Simulation summary

Calculations on wurtzite-structure Al0.75Sc0.25N containing 4.17 at.% zinc and 4.17 at.% silicon relative to total cations (zero external stress, random alloy modelled by one Al32Sc12Si2Zn2N48 SQS, no domain walls) with r2SCAN+rVV10 (remark: not checked against measurements) yield a stiffness matrix element C11 of 328 GPa, a stiffness matrix element C12 of 148 GPa, a stiffness matrix element C13 of 129 GPa, a stiffness matrix element C33 of 250 GPa and a stiffness matrix element C44 of 102 GPa. Calculations on Ti(Si) in 4H-silicon carbide (4H polytype, charge -1, spin 1/2, on the quasi-cubic site of Si, about C1 symmetry, nucleus: Ti with 4 C at 2.02 to 2.12 Å, part of the defect and with the most spin) with HSE06 hybrid DFT (remark: not fully relaxed; sensitive to the k-mesh) yield a spin-up minus spin-down electron count in the atom's Voronoi cell of 0.817 electrons, a s-orbital spin population in the atom's PAW sphere of 0.007 electrons, a spin-up minus spin-down p occupation in the atom's PAW sphere of 0.005 electrons and an integrated d spin density inside the atomic PAW sphere of 0.758 electrons. With harmonic transition-state theory on optB88-vdW//rev-vdW-DF2, we obtain for the reaction HCOOH* → CHOH* + O* on Cu(111) (remark: the same calculation in rev-vdW-DF2 missed its lab check on barriers) a base-10 logarithm of the forward reaction rate constant in s⁻¹ at 200 °C of -7.8, a base-10 logarithm of the forward reaction rate constant in s⁻¹ at 300 °C of -4.4, a base-10 logarithm of the forward reaction rate constant in s⁻¹ at 400 °C of -2.0, a log10(k_rev/s⁻¹) at 300 °C, per site at unit coverages of 10.4 and a log10 of the reaction probability per incident gas molecule at 300 °C of -16.5. Calculations on an O atom (bonded to 3 In at 2.03 to 2.28 Å) in amorphous InGaZnO4 cooled from the melt at 270 K/ps (pristine, quenched model 8) with LAK on r2SCAN geometries (remark: such values missed their lab check; a learned potential made the glass) yield an oxygen-17 quadrupolar coupling C_Q of -3.11 MHz.